Calculated properties

CuHgO$_2$ [#88]
functional: r²SCAN
energy of the lowest non-ferromagnetic order relative to the ferromagnetic state: -34 meV per magnetic atom

BaMoS$_4$ [#88]
functional: r²SCAN
ΔH$_f$: -1.19 eV/atom

COS [#160]
functional: r²SCAN
mean atomic volume: 22.6 A^3/atom

KMoF4 [C2/m]
functional: r²SCAN
mean atomic volume: 17.0 A^3/atom

Ho2LuScS6 [R3]
functional: r2SCAN+rVV10
remark: 4f moments left out
total magnetic moment per atom: 0.00 μB per atom

Sc$_2$Au$_2$InBi [#122]
functional: GGA-PBE
density: 9.30 g cm⁻³
energy above the lowest-energy combination of other phases: 10 meV/atom
cohesive energy per atom: 3.84 eV/atom

Tl$_4$Ba$_3$Se$_5$ [#166]
functional: r2SCAN+rVV10
bulk modulus K: 26 GPa

ZrOs [#221]
functional: r²SCAN
bulk modulus K: 220 GPa